| Formula | Symmetry | Case | Functional | Result |
|---|---|---|---|---|
| Ti3WO8 | C2/m, monoclinic | - | r2SCAN+rVV10 | calculated band gap 0.00 eV |
| FeSi3P5 | P1, triclinic | - | r2SCAN+rVV10 | mass per unit volume 3.46 g/cm^3; E_compound − E_competing phases 52 meV/atom; cohesive energy of the solid 4.35 eV per atom |
| KBaBi2CrTc3O12 | R3, rhombohedral | - | r²SCAN | magnetic moment 0.00 μ_B/atom |
| LiTa3N4 | Pmma, orthorhombic | (211) face | r²SCAN | workfunction 4.12 eV |